At the r2SCAN level, Mg<sub>3</sub>Co<sub>2</sub>H<sub>12</sub> in P-3, no. 147 (spin-restricted) shows an E<sub>f</sub> of -0.22 eV/atom.
According to r2SCAN, Ta<sub>2</sub>WC<sub>2</sub> in I4/mmm, no. 139 has an E<sub>f</sub> of -0.42 eV/atom.
At the PBE level, DyPd2In in Fm-3m shows an E<sub>f</sub> of -0.82 eV/atom.
According to r2SCAN, K<sub>2</sub>MgSn in Cmcm, no. 63 has an E<sub>f</sub> of -0.25 eV/atom.
At the r2SCAN+rVV10 level, TaSCl in R3m shows an E<sub>f</sub> of -1.37 eV/atom.
At the r2SCAN+U level, SrFeO<sub>2</sub>Cl in Cmcm, no. 63 shows an E<sub>f</sub> of -2.32 eV/atom.
At the r2SCAN+U level, Ac<sub>2</sub>Al<sub>2</sub>VO<sub>7</sub>Br in P4bm, no. 100 shows an E<sub>f</sub> of -3.19 eV/atom.
At the r2SCAN+rVV10 level, Cs<sub>4</sub>Hf<sub>3</sub>Se<sub>14</sub> in C2/c, no. 15 shows an E<sub>f</sub> of -1.20 eV/atom.